Computed values

gas-phase dissociative electron attachment e⁻ + PMe2(NHtBu) → PMe(NHtBu) + CH3⁻ / r2SCAN-D4//ωB97X-D3(BJ) (remark: not checked against measurements) / Eth (thermochemical, 0 K): 2.78 eV
silanol-terminated SiO2 (α-cristobalite, (101) face) with 4.9 single ≡Si–OH sites per nm², F atom (bonded to Si of the surface) of reacted XeF2 (split into FHOXe (with OH from the slab, with no bond to the surface) and F (on Si)), at a coverage of 0.61/nm² / HSE06 ΔSCF on r2SCAN+rVV10 geometries (remark: its lab check passed, but had no case like this; other products may be lower) / F 1s binding energy (referenced to the vacuum level of the adsorbate-free surface, calibrated to one measured line): 692.46 eV
monoclinic HfO2 (P21/c), coherent with the (111) plane of the polar phase at +3% biaxial strain, in its own most stable orientation / r2SCAN+rVV10 (remark: not checked against measurements) / energy relative to the polar o-phase (Pca2_1) film: -53.2 meV per formula unit
a-InGaZnO4, O atom (bonded to 1 Ga and 2 Zn; to 1 In, 1 Ga and 2 Zn without the defect; 2.96 Å from the defect) at an O vacancy holding one H (charge +1; as H on metal; the missing O was bonded to 1 Ga and 2 Zn; nearest metals Ga at 1.7 Å, Zn at 2.2 Å, Zn at 2.3 Å, Ga at 3.2 Å and Ga at 3.4 Å) / DFT-r2SCAN (remark: such values missed their lab check; a learned potential made the glass; the sign means little, as η is near 1) / ¹⁷O quadrupole coupling constant (C_Q): 3.65 MHz / quadrupolar asymmetry parameter ηQ: 0.90
β-Ga2O3 in C2/m, no. 12, Li-on-Ga substitution (LiGa), 4i site, CN = 4 (O), mean d = 1.85 Å / DFT-r2SCAN (remark: a lower state may be missing; the spin is unsure) / unpaired-electron count n_unp at a net charge of -1: 1 / unpaired-electron count n_unp at a net charge of -2: 0.0
amorphous Hf2Si2O5N2, reaction Si-N + NH3 → Si-NH2 + H-N of one molecule with one Si-N bond, at one 1.7 Å bond picked as typical, with the attacked Si bonded to 2 O and 2 N, and the leaving N to 3 Si at angles of 122° and 123° to the bond / r2SCAN+rVV10 (remark: this method missed its lab check on reaction energies; a learned potential made the glass; other bonds change too; the search is unsure in glasses with a metal; the attacked bond doesn't fully break) / ΔE_rxn (vs. free molecule + empty glass, negative = favourable): 0.83 eV
Ru(0001), with a quarter layer of O in hcp hollows (2×2), N atom (in H4NSi3; bonded to 3 Si, and to 2 Ru of the surface) of reacted trisilylamine (split into H4NSi3 (on O and Ru) and 5 × H (on Ru)), coverage 0.99 per nm² / r2SCAN+rVV10 (remark: other products may be lower) / smallest bond length d(N–Si): 1.78 Å / longest N–Si bond: 1.94 Å / d(N–Ru_surf): 2.22 Å / height above the topmost non-hydrogen atom of the adsorbate-free surface: 0.7 Å
H adatom on Mo(110) precovered with 6.2 O atoms per nm², surface cell area 1.12 nm² / RPBE//rev-vdW-DF2 (remark: the same calculation in rev-vdW-DF2 missed its lab check on clean surfaces) / reaction energy of formation from gaseous H2: -0.36 eV / coverage-induced change in adsorption energy from the clean surface (positive if weaker): 0.22 eV
one W atom on free-standing monolayer 1H-WSe2 with one W vacancy, relaxed adsorption geometry, approach from above, periodic sheet of 80 atoms / r2SCAN+rVV10 / E_HOMO vs. vacuum level on the side with the atom: -5.34 eV / E_LUMO vs. vacuum level on the side with the atom: -3.64 eV
reaction Ni(CO)3(PF3)⁺(g) → Ni(CO)3⁺(g) + PF3(g) / ωB97M-V//ωB97X-D3(BJ) (remark: not checked against measurements; far from the other functionals; the double hybrid and the other functionals disagree) / energy change on dissociation at 0 K: 0.72 eV
c-BN, complex formed by an Al-on-B substitution and the B vacancy (AlB–VB), most stable configuration on the diffusion path / DFT-HSE06 (remark: a rival form or path lies close; not checked against measurements) / lowest principal value of the elastic dipole tensor for q = -3, EF = E_VBM (positive = expansive): 21.0 eV / middle principal elastic dipole moment at charge -3, Fermi level at VBM (sign convention: positive expands the crystal): 32.0 eV / highest elastic dipole principal value for the defect with charge -3, Fermi level at the top of the valence band (expansion positive): 36.4 eV
a-InZnO (In:Zn = 2:1), In atom (bonded to 5 O; to 6 O without the defect; 3.78 Å from the defect) at an O vacancy holding one H (charge -1; as H on metal; the missing O was bonded to 3 In; nearest metals In at 2.0 Å, In at 2.0 Å, In at 2.2 Å, In at 3.3 Å and In at 3.8 Å) / DFT-r2SCAN (remark: not checked against measurements; a learned potential made the glass; the structure isn't a minimum in HSE06; it may ionize in a larger cell; metals trap two of the electrons, and in HSE06 such forms are almost never as stable as charge +1; includes a lasting rearrangement of the glass; without the cell's charged background, about 0.2 eV higher per unit of positive charge; with the core hole its sign may differ) / In 1s XPS binding energy shift (initial-state approximation) referenced to the mean of all In sites in the defect-free film: 0.56 eV / initial-state In 1s core-level shift (CLS) from the same atom's binding energy in the pristine structure: 0.46 eV
a-GaZnO (Ga:Zn = 1:2), O atom (bonded to 1 Ga and 3 Zn; 2.72 Å from the defect) at an O vacancy (charge 0; the missing O was bonded to 1 Ga and 3 Zn; nearest metals Zn at 1.5 Å, Ga at 1.7 Å, Zn at 2.0 Å, Zn at 3.1 Å and Zn at 3.2 Å) / LAK on r2SCAN geometries (remark: such values missed their lab check; a learned potential made the glass) / ¹⁷O quadrupole coupling constant (C_Q): -1.43 MHz
stack of α-In2Se3 (fourfold side down), α-In2Se3 (fourfold side up) and α-In2Se3 (fourfold side down) (bottom to top) in AbBcA CaBbC AbBcA stacking, stacking sequence read from the bottom up, capital letters denote anions / rev-vdW-DF2 (remark: not checked against measurements) / V_2 − V_1 (mean electrostatic potential at each layer's atoms, layers numbered from the bottom): 5.2 mV / V_3 − V_2 (mean electrostatic potential at each layer's atoms, layers numbered from the bottom): -15.3 mV
gaseous Ni(MeCp), name: (methylcyclopentadienyl)nickel / ωB97M-V//ωB97X-D3(BJ) (remark: not checked against measurements; a ground state's spin is unsure) / adiabatic electron affinity: 0.61 eV / anion vertical detachment energy: 0.73 eV
Σ5 (210)[001] symmetric tilt grain boundary in bcc W / LAK + Landauer transport (remark: the same calculation in r2SCAN missed its lab check) / AR: 1.59 fΩ m² / average electron reflection coefficient: 54.3 % / Landauer G/A: 0.3411 ×10¹⁵ S/m²
Si(NHSiH3)2(OH)-OSiH3 + F⁻ reaction in water (Si–O cleavage, silicon oxynitride cluster model), 3 extra explicit H2O, [etchant] = 1 M, associative pathway / ωB97M-V/SMD//B3LYP-D4 (remark: this method missed its lab check) / Gibbs free energy barrier at 25 °C (largest rise from the reactants or any preceding minimum): 68.7 kJ/mol / log10 of the reaction rate per bond in 1/s from the Eyring equation at 25 °C with 1 M etchant: 0.8 / log10 of the bimolecular Eyring rate constant per bond (L mol⁻¹ s⁻¹, 25 °C, dilute limit): 0.8
Os in P6_3/mmc, no. 194, isolated 4.97 nm thick (0001) slab, 23 ML, T = 300 K, I ∥ [11-20] / DFT-r2SCAN (remark: not checked against measurements) / width-normalized ballistic conductance: 78.4 G₀/nm / ballistic Landauer conductance per cross-sectional area G/A: 1.22 ×10¹⁵ S/m² / (G_bal/A)/(G_bal/A)_bulk: 1.04 / σ/σ_bulk in the constant relaxation time approximation with τ = τ_bulk: 0.984
Si in Fd-3m, no. 227, Te_Si at the extrinsic Frank partial, Burgers vector 1/3⟨111⟩, line along ⟨110⟩, fault plane (111), core structure: 5/7 ring, with every atom fourfold, one defect per 15.4 Å of line / DFT-r2SCAN / shortest bond length of Te at the dislocation core in the +1 charge state: 2.63 Å / net atomic charge of Te at the dislocation core from Löwdin population analysis, charge state +1: 0.29 e / Hirshfeld moment on the Te atom at the dislocation core (q = +1): 0.06 μB / distance r from the core center, most stable site, charge state +1: 3.6 Å / excess Voronoi cell volume in the defect-free core at its preferred segregation site (charge state +1): 10.2 %